Within rev-vdW-DF2, the reaction Mo((CH3)3CN)2Cl2* + H* → Mo((CH3)3CN)2Cl* + HCl* on Mo(110) (remark: this method puts whole depositions too far uphill) is found to have a reaction energy (each species adsorbed separately) of 2.33 eV.
Within RPBE//rev-vdW-DF2, the reaction Ru(C2H5)Cl(CO)3* → RuCl(CO)3* + C2H5* on Ru(0001) (remark: this method puts whole depositions too far uphill; a ligand is bound by another atom than usual) is found to have a reaction energy (each species adsorbed separately) of -0.49 eV.